DFT results

- Li4PbSnO6 (#5): r²SCAN formation energy per atom -1.81 eV per atom
- NbPt6Al (#123): r²SCAN formation energy per atom -0.73 eV per atom